{"formula": "Ni₃Ti₂", "sg": "C2/m", "xc": "DFT-PBEsol", "N(E) within ~0.4 eV of E_F [states/eV per atom]": 0.886}
{"formula": "NiAg2Cu5", "sg": "R3m", "case": "Li substituting for Cu (site 2 of 5), 5% Li", "xc": "WC", "N(E) within ~0.4 eV of E_F [states/eV per atom]": 0.471, "spin polarization ratio near the Fermi energy [%]": -11.52, "maximum local spin moment [Bohr magnetons]": 0.195}
{"formula": "B2 RuSi", "case": "rhodium-on-silicon substitution (RhSi), site fraction 1/16", "xc": "DFT-r2SCAN", "N(E) within ~0.4 eV of E_F [states/eV per atom]": 0.226}
{"formula": "Mg3Gd", "sg": "Fm-3m", "case": "neutral Mg vacancy (next to 4 Gd and 4 Mg), 32-atom cell", "xc": "DFT-r2SCAN", "remark": "not the ground state", "N(E) within ~0.4 eV of E_F [states/eV per atom]": 0.496, "spin polarization ratio near the Fermi energy [%]": -0.57, "maximum local spin moment [Bohr magnetons]": 7.396}
{"formula": "NiTi₅Sb₃", "sg": "P6₃/mcm", "xc": "HSEsol", "N(E) within ~0.4 eV of E_F [states/eV per atom]": 0.441}
{"formula": "skutterudite RhP₃", "case": "antimony-on-phosphorus substitution (SbP), site fraction 1/24", "xc": "DFT-r2SCAN", "N(E) within ~0.4 eV of E_F [states/eV per atom]": 0.117}
{"formula": "Ti2TaZn6", "sg": "P6/mmm", "case": "Au substituting for Zn, 1 in 18", "xc": "HSE12s", "N(E) within ~0.4 eV of E_F [states/eV per atom]": 0.470}
{"formula": "Al₂ZnSc₃", "sg": "P4/mmm", "xc": "HISS", "N(E) within ~0.4 eV of E_F [states/eV per atom]": 0.374}
{"formula": "TaZr₃N₂", "sg": "Cmcm", "xc": "vdW-DF3-opt2", "N(E) within ~0.4 eV of E_F [states/eV per atom]": 0.459}
{"formula": "Al₄CuNi₃", "sg": "Im-3m", "case": "zinc-on-aluminum substitution (ZnAl), site fraction 1/16", "xc": "DFT-r2SCAN", "N(E) within ~0.4 eV of E_F [states/eV per atom]": 0.354}
{"formula": "RhIrSrO₆", "sg": "P312", "case": "neutral oxygen-site vacancy (VO), 27-atom simulation cell", "xc": "DFT-PBEsol", "N(E) within ~0.4 eV of E_F [states/eV per atom]": 0.703, "net spin magnetic moment per cell [Bohr magnetons]": 0.000, "maximum local spin moment [Bohr magnetons]": 0.000}
{"formula": "SnSr₄P", "sg": "P4/mmm", "case": "neutral antisite tin on the phosphorus sublattice (SnP), 24-atom simulation cell", "xc": "r2SCAN+SOC", "N(E) within ~0.4 eV of E_F [states/eV per atom]": 0.354}
{"formula": "AuBaGe", "sg": "P6₃/mmc", "xc": "DFT-PBEsol", "N(E) within ~0.4 eV of E_F [states/eV per atom]": 0.726}
{"formula": "ordered Ta₀.₇₅Nb₀.₂₅Co₂", "sg": "P-4m2", "case": "neutral tantalum-site vacancy (VTa) (next to 12 Co, 2 Nb and 2 Ta), 24-atom simulation cell", "xc": "DFT-r2SCAN", "N(E) within ~0.4 eV of E_F [states/eV per atom]": 1.072, "spin polarization ratio near the Fermi energy [%]": -12.77, "net spin magnetic moment per cell [Bohr magnetons]": 23.67, "maximum local spin moment [Bohr magnetons]": 1.607}
{"formula": "La8Ge3Se5", "sg": "R-3m", "case": "P substituting for Se (site 1 of 3), 1 in 10", "xc": "DFT-PBEsol", "N(E) within ~0.4 eV of E_F [states/eV per atom]": 0.325}
{"formula": "Nb₃Te₄", "sg": "P6₃/m", "case": "chlorine-on-tellurium substitution (ClTe) (6-fold site), site fraction 1/16", "xc": "WC", "N(E) within ~0.4 eV of E_F [states/eV per atom]": 0.435}